## hexagonal Mn3Co4Pt [P-6m2], non-spin-polarized
r²SCAN results
ΔEf: 0.38 eV atom⁻¹

## rhombohedral FeCoGe2 [R3m]
r²SCAN results
ΔEf: -0.02 eV atom⁻¹